DFT results

Task: estimate the DFT (r2SCAN) result for the (101) surface of Pd5CdP (space group P4/mmm) (ending in Pd over Pd and Pd).
Answer: E_vac − EF 4.47 eV

Q: What does DFT (r2SCAN) give for a cubic TbMgCo4(1 1 1) slab (space group F-43m, No. 216) (Co termination above Mg)?
A: The E_vac − EF is 3.46 eV.

Task: estimate the DFT (r2SCAN) result for a rhombohedral ScIr3Si7(0001) slab (space group R-3c, No. 167) (half a layer of Sc termination above 3 Si).
Answer: E_vac − EF 4.46 eV

Q: What does DFT (r2SCAN) give for the (100) surface of UAl2 (space group Fd-3m) (ending in U over 2 Al)?
A: The E_vac − EF is 3.11 eV.

Q: What does DFT (r2SCAN) give for a hexagonal SrGaAl(10-11) slab (space group P-6m2, No. 187) (Al termination above Sr)?
A: The E_vac − EF is 3.37 eV.

Q: What does DFT (r2SCAN) give for a hexagonal Ca2PdAl3(10-10) slab (space group P6_3/mmc, No. 194) (Ca2Al termination above 2 Al)?
A: The E_vac − EF is 2.95 eV.

Task: estimate the DFT (r2SCAN) result for an orthorhombic MnFeGa(1 0 0) slab (space group Pnma, No. 62) (Mn termination above Fe).
Answer: E_vac − EF 4.10 eV

Task: estimate the DFT (r2SCAN) result for an orthorhombic Mo3NiB3(1 3 0) slab (space group Cmcm, No. 63) (2 B termination above Mo2B).
Answer: E_vac − EF 4.85 eV

Task: estimate the DFT (r2SCAN) result for a hexagonal ScAgGe(10-10) slab (space group P-62m, No. 189) (half a layer of ScAgGe termination above Ag).
Answer: E_vac − EF 3.95 eV

Task: estimate the DFT (r2SCAN) result for a β-CoGa(1 1 0) slab (CoGa termination above CoGa).
Answer: E_vac − EF 4.85 eV

Task: estimate the DFT (r2SCAN) result for the (0001) surface of YCo5 (space group P6/mmm) (ending in 3 Co over YCo2).
Answer: E_vac − EF 4.44 eV

Task: estimate the r2SCAN+rVV10 result for the (101) surface of HoZrSb (space group I4/mmm) (ending in Sb over Zr).
Answer: E_vac − EF 4.28 eV

Task: estimate the DFT (r2SCAN) result for the (0001) surface of SrGaSn (space group P63/mmc) (ending in half a plane of Sr over Sn).
Answer: E_vac − EF 2.16 eV

Q: What does DFT (r2SCAN) give for an orthorhombic Y4CS2(0 1 0) slab (space group Cmmm, No. 65) (Y termination above 2 S)?
A: The E_vac − EF is 2.72 eV.

Q: What does DFT (r2SCAN) give for a tetragonal Zr2Co(1 1 0) slab (space group I4/mcm, No. 140) (half a layer of Zr termination above Zr)?
A: The E_vac − EF is 3.43 eV.

Q: What does DFT (r2SCAN) give for a hexagonal Y3Mg3IrPd2(11-20) slab (space group P-62m, No. 189) (half a layer of Mg termination above 2 Y)?
A: The E_vac − EF is 2.93 eV.

Q: What does DFT (r2SCAN) give for a monoclinic Sc5SiSe5(2 0 -1) slab (space group C2/m, No. 12) (Sc3SiSe2 termination above Sc2Se3)?
A: The E_vac − EF is 3.75 eV.

Task: estimate the DFT (r2SCAN) result for the (100) surface of L12 Fe3Ga (space group Pm-3m) (ending in FeGa over 2 Fe).
Answer: E_vac − EF 4.57 eV

Task: estimate the DFT (r2SCAN) result for the (010) surface of Li2Nd2Si3 (space group Cmcm) (ending in Nd over 2 Si).
Answer: E_vac − EF 2.33 eV

Q: What does DFT (r2SCAN) give for an orthorhombic Sr3Zn4Ge4(1 1 4) slab (space group Immm, No. 71) (Ge termination above Ge and SrZn)?
A: The E_vac − EF is 3.57 eV.

Q: What does DFT (r2SCAN) give for a hexagonal YPd2Ga3(10-11) slab (space group P6/mmm, No. 191) (YGa2 termination above Pd)?
A: The E_vac − EF is 3.86 eV.

Q: What does DFT (r2SCAN) give for an orthorhombic Ca4Ni4Ge3(1 0 0) slab (space group Cmcm, No. 63) (Ca4Ni4Ge3 termination above Ca4Ni4Ge3)?
A: The E_vac − EF is 3.32 eV.

Q: What does DFT (r2SCAN) give for a shandite-type Ni3Tl2S2(0001) slab (Tl termination above S)?
A: The E_vac − EF is 4.01 eV.

Task: estimate the DFT (r2SCAN) result for the (201) surface of ScTi3N4 (space group Cmmm) (ending in ScTi3N4 over ScTi3N4).
Answer: E_vac − EF 2.50 eV